Ga3 In5 Se7 Te1 (Pm) by rVV10 → calculated E_gap (HOMO-LUMO) 0.019 eV
Al6 Cu3 Rh1 (P3m1), (11-20) slab, thickness t = 4.1 Å by r²SCAN+D3(BJ) → vacuum work function 4.7 eV
Al5 Ba1 Pd2 (Immm), (0 1 0) slab, thickness t = 11.0 Å by MACE-MPA-0 (machine-learned potential) → specific surface energy 1.0 J/m²
As1 Ca2 Cu8 Sb3 (Amm2) by PET-OMat-S (machine-learned potential) → aggregate shear-wave velocity VS 1.759 km/s, Debye temperature from elastic constants 226.1 K
Zr2NbCN2 (P-3m1), Si substituting for C, 11.1% Si by DFT-r2SCAN → mean density of states in a window of roughly ±0.4 eV centred on EF 0.316 states/eV per atom
CaCu4Si3 (P4/mmm), Sb substituting for Si (5-fold site), 1 in 12 by r²SCAN+SOC → mean density of states in a window of roughly ±0.4 eV centred on EF 0.325 states/eV per atom
Ba1 Rh2 Si9 (P-1), neutral rhodium monovacancy (site 1 of 2), 48-atom cell, μi = μi(pure element) by r²SCAN+SOC (remark: doubtful: it includes the strain energy of another functional's geometry) → ΔEf 4.5 eV
Pd2 Si2 Sr1 (I4/mmm) by DFT-r2SCAN → mean density of states in a window of roughly ±0.2 eV centred on EF 0.540 states/eV per atom
Ag1 Al1 Cd2 Se4 (I-42m), (1 0 0) slab, thickness t = 12.0 Å by DFT-PBEsol → specific surface energy 0.6 J/m²
Hf3 S1 Se2 Te3 (R3) by HSE06+D3(BJ) (remark: doubtful: it includes the strain energy of another functional's geometry) → formation energy -1.3 eV atom⁻¹
As4 Nb5 Pd4, slab cut parallel to the (110) plane, thickness ≈ 7 Å by OFR2 → mean density of states in a window of roughly ±0.2 eV centred on EF 0.456 states/eV per atom
Al1 Ba1 Cu1 Zn1 (R3m), neutral antisite zinc on the copper sublattice, 32-atom cell, μi = μi(pure element) by DFT-r2SCAN → ΔEf 0.0 eV
Hf1 O4 Zr1 (I41/a) by DFT-r2SCAN → shear modulus (VRH average) 68.57 GPa, Young's modulus (Voigt–Reuss–Hill average) 184.3 GPa, C11 493.4 GPa, C12 136.8 GPa, C13 66.08 GPa, C33 313.5 GPa
LiH3N3C3O3Cl (R3m), neutral hydrogen monovacancy, 28-atom cell, μi = μi(pure element) by DFT-r2SCAN → ΔEf 2.9 eV
As1 Sc3 Te1 (P21/m), (1 0 0) slab, thickness t = 12.8 Å by DFT-r2SCAN → vacuum work function 2.7 eV
Ga2 La3 Rh4 (C2/m) by DFT-PBEsol → mean density of states in a window of roughly ±0.2 eV centred on EF 0.622 states/eV per atom